When Nb4Ti3Mo2 (space group P-3m1) is calculated with HISS+SOC, the density of states within about 0.2 eV of the Fermi energy is 0.980 states/eV per atom.
When Cs2Pd3Se4 (space group Fmmm) is calculated with PBEsol, the B0 is 20 GPa.
When ordered Ca2AsBr0.5I0.5 (space group No. 166) ([11-20], [1-100] shear strain component = +3%) is calculated with PBEsol, the lowest ω_opt(Γ) (< 0 if imaginary) is 42.14 cm^-1, the mean electronic dielectric constant ε∞ is 6.416 and the zero-frequency electronic refractive index (directional average) is 2.533.
Measurements on MgTe (phase not stated) find a band gap of 3.49 eV. We ran LDA on MgTe (space group P3m1) and found that its calculated Eg is 2.2 eV.
When Hf3MoC4 (space group Cmmm) is calculated with r2SCAN, the calculated Eg is 0.0 eV.
We ran r2SCAN on BaGeTe2 (space group No. 166) and found that its density is 5.499 g/cm³, its mean nearest-neighbour (NN) spacing is 3.195 Å, its a is 4.598 Å, its length of lattice vector c is 23.01 Å and its average nearest-neighbor distance at the 6-coordinate Ba site is 3.463 Å.
When ZnCd2O3 (space group Cmc21) is calculated with CAM-B3LYP (remark: doubtful: it includes the strain energy of another functional's geometry), the ΔH_mix relative to ZnO (P63mc) and CdO (P63mc) is 5.388 meV/atom.
When ordered Mg0.25Cd0.25Hg0.5S (space group No. 6) is calculated with MACE-MPA-0 (machine-learned potential), the E_form is -0.6 eV atom⁻¹.